Simulation summary

crystal & symmetry & method & remark & static dielectric constant ε0 \\
\hline
CaLaNO & R3m & PBEsol & - & 38.3 \\
InAl2GaSb4 & I-4 & PBEsol & doubtful & 16.3 \\
BiSbIn2O6 & Pmn21, no. 31 & r2SCAN & - & 28.0 \\
SrAl2Ge2O8 & P-3, no. 147 & r2SCAN & - & 6.8 \\